Simulation summary

## bare TiN(100), tris(methylcyclopentadienyl)yttrium adsorbed, 1.16 nm² cell
transition-state theory on rev-vdW-DF2//r2SCAN+rVV10 results
remark: not checked against measurements
Arrhenius activation energy of molecular desorption (250 °C): 0.83 eV
log10 of the rate constant of molecular desorption in s⁻¹ (150 °C): 8.0
log10 of the rate constant of molecular desorption in s⁻¹ (250 °C): 10.0
log10 of the rate constant of molecular desorption in s⁻¹ (350 °C): 11.2
log10 of the rate constant of molecular desorption in s⁻¹ (450 °C): 12.1

## bare Ru(0001), bis(cyclopentadienyl)dimethylhafnium adsorbed on a full inhibitor layer of butanethiol (bound by BuSH → C4H9S* + ½ H2; 5.7 per nm²), 1.57 nm² cell
r2SCAN+rVV10 results
shortest distance from the molecule's Hf to an inhibitor's H: 3.23 Å
height of the precursor's Hf above the undisturbed layer's top heavy atom: 3.4 Å
net Bader charge of the adsorbed molecule: 0.01 e

## W (110), bare, reaction Hf(NO3)4 → HfN4O12* (with its ring open) at a full inhibitor layer of acetic acid (bound by AcOH → C2H3O2* + ½ H2; 7.4 per nm²), 10 Pa gas pressure, 1.48 nm² cell
transition-state theory on r2SCAN+rVV10 results
remark: not checked against measurements; from a constrained structure, not a true saddle; its electronic state is in doubt; other bonds change too; the adsorbed precursor is ionized, so this holds only at about one per cell; the inhibitors move aside, over an unknown barrier; the top may be a constrained point on the way into the layer; with estimated vibrations
Arrhenius activation energy of the reaction from the adsorbed state (250 °C): 1.35 eV
log10 of the prefactor of the reaction from the adsorbed state in s⁻¹ (250 °C): 11.2
log10 of the rate constant of the reaction from the adsorbed state in s⁻¹ (250 °C): -1.9

## amorphous SiO2 with 4.1 OH per nm², reaction O-[C3H9Si]* + Mn(iPr-amd)2 → O-Mn(iPr-amd)* + [C3H9Si]iPr-amd (Mn(iPr-amd)2 = bis(N,N'-diisopropylacetamidinato)manganese) at a full inhibitor layer of (dimethylamino)trimethylsilane (bound by SiMe3(NMe2) + H* → SiC3H9* + C2H7N; 2.8 per nm²), less one molecule per cell,, 1.45 nm² cell
rev-vdW-DF2//r2SCAN+rVV10 results
remark: not checked against measurements; a higher saddle may lie on the way; an unconfirmed saddle; crowded by its periodic images; one patch of a glass that a learned potential made; the slab has a lower form
activation barrier (from the adsorbed state): 3.06 eV

## Mo (110), bare, reaction C2H5* → C2H4 + H* at a full inhibitor layer of iodoethane (bound by EtI → C2H5* + I*; 2.6 per nm²), surface cell area 1.54 nm²
transition-state theory on r2SCAN+rVV10 results
remark: this method missed its lab check on layers' densities and losses; the loss may only thin the layer
log10 of the net rate per site in s⁻¹, ignoring competing reactions (150 °C): 3.1
log10 of the net rate per site in s⁻¹, ignoring competing reactions (250 °C): 5.8
log10 of the net rate per site in s⁻¹, ignoring competing reactions (350 °C): 7.6
log10 of the net rate per site in s⁻¹, ignoring competing reactions (450 °C): 8.9

## amorphous HfO2 with 6.7 OH per nm², tetrakis(ethylmethylamido)hafnium adsorbed, 1.19 nm² cell, gas at 10 Pa
transition-state theory on rev-vdW-DF2//r2SCAN+rVV10 results
remark: not checked against measurements; crowded by its periodic images; includes a rearrangement of the surface; one patch of a glass that a learned potential made
log10 of the equilibrium fractional coverage by the intact molecule, ignoring reactions (250 °C): -3.0

## amorphous Si3N4 with 4.3 NH2 and 4.3 NH per nm², tricarbonyl(trimethylenemethane)ruthenium adsorbed on a full inhibitor layer of octylphosphonic acid (bound by OctPO3H2 + NH2* → PC8H18O3* + NH3; 4.3 per nm²), less one molecule per cell,, 1.16 nm² cell
transition-state theory on r2SCAN+rVV10 results
remark: not checked against measurements; energies may be too low, as the slab itself rearranged; one patch of a glass that a learned potential made; the reference layer relaxed to a lower form; the slab has a lower form; with estimated vibrations
Arrhenius activation energy of molecular desorption (250 °C): 0.58 eV
log10 of the prefactor of molecular desorption in s⁻¹ (250 °C): 17.6
log10 of the rate constant of molecular desorption in s⁻¹ (150 °C): 10.6
log10 of the rate constant of molecular desorption in s⁻¹ (250 °C): 11.9
log10 of the rate constant of molecular desorption in s⁻¹ (350 °C): 12.8

## bare Cu(100), reaction Ru(EtCp)2 → Ru(EtCp)* + EtCp* (Ru(EtCp)2 = bis(ethylcyclopentadienyl)ruthenium), 1.01 nm² cell
optB88-vdW//r2SCAN+rVV10 results
remark: r2SCAN+rVV10 missed its lab check on barriers
transition-state energy (relative to the separated reactants): 0.90 eV